DFT results

Ti3HfSi3Ge (space group Pm), Mo_Ti defect (site 3 of 3), 1 in 12; MACE-MPA-0 (machine-learned potential); energy of substitution: 0.98 eV
MoSSe (space group P-6m2), Cl_Se defect, 1 in 8; PET-OMat-S+D3(BJ) (machine-learned potential); energy of substitution: -0.10 eV
costibite (CoSbS), Bi_Sb defect, 1 in 8; DFT (PBEsol); energy of substitution: 0.61 eV
zinc-blende GdO, La_Gd defect, 1 in 16; SevenNet-l3i5 (machine-learned potential); energy of substitution: -1.19 eV